{"formula": "N3Na3W", "sg": "Cc", "xc": "r²SCAN", "density [g/cm³]": 4.60, "energy above competing phases [meV/atom]": -59, "cohesive energy [eV/atom]": 4.26}